[DFT (LDA)] GeSi₃C₃Sn (space group Amm2) (remark: doubtful: it includes the strain energy of another functional's geometry): formation enthalpy = 0.3 eV per atom
[DFT-r2SCAN] Ti₄Hf₃C₃N₄ (space group I4mm), O_N defect (site 2 of 4), 12.5% O: near-Fermi-level density of states (DOS, window half-width ≈ 0.4 eV) = 0.322 states/eV per atom
[DFT-HSE06] Be₂Zn₂CdSSe₄ (space group Imm2): formation enthalpy = -0.8 eV per atom
[DFT-r2SCAN] SrMg₃La₂(110) surface (space group P4/mmm), 5.6 Å film: avg. NN distance rNN = 3.266 Å, vertical distance between the film's topmost and bottommost nuclei = 4.037 Å, minimum atomic pair distance r_min = 3.174 Å
[rVV10] Sn₂GeZnO₄ (space group Pm): V/N = 18 Å³ per atom
[r²SCAN+D3(BJ)-ATM] Ba4Ta2O9 (space group P63/m), H substituting for O (5-fold site), 1 in 18: net spin magnetisation per cell = 1 μ_B, largest local magnetic moment (spin contribution) = 0.148 μ_B
[DFT-HSE06] NaZr2AsTe2 (space group R-3m), Hf substituting for Zr, 1 in 8: near-Fermi-level density of states (DOS, window half-width ≈ 0.4 eV) = 0.243 states/eV per atom
[DFT-r2SCAN] AmCl₃ (americium(III) chloride) (space group P6₃/m), (0001) face, 6.2 Å film: magnetic moment = 1.5 Bohr magnetons per atom